formula	system	theory	remark	Mo 3d5/2 core-electron binding energy (CEBE) from E_F on a scale anchored to one measured line [eV]	Mo 3d5/2 binding energy shift relative to the substrate peak [eV]
uncovered (110) face of molybdenum	surface Mo atom (bonded to 10 Mo, and to 2 Cl of the adsorbate; 0.1 Å above the adsorbate-free surface's top heavy atom) beside the adsorbed product of the step MoCl3* → MoCl2* + Cl* (earlier: MoCl5 dissociates at its bond to Cl, then the fragment gives Cl to the face), 0.89 nm⁻² coverage	RPBE ΔSCF on r²SCAN+rVV10 geometries	its lab check passed, but had no case like this; the product may have lower forms	227.82	-0.08